PBEsol ΔSCF on r²SCAN+rVV10 geometries gives a surface Zr atom (bonded to 6 O, and to Cl of the adsorbate; 1.3 Å below the adsorbate-free surface's top heavy atom; one of 4 alike) beside reacted PCl3 (split into Cl2P (on O and Zr) and Cl (on Zr)) on bare monoclinic ZrO2(-111) (coverage 0.75 per nm²) (remark: its lab check passed, but had no case like this; its calibration, in a metal, may not carry over; other products may be lower; less sure for a transition metal in a compound) a Zr 3d5/2 BE (vs. E_vac of the adsorbate-free surface, one-point calibration to experiment) of 186.50 eV.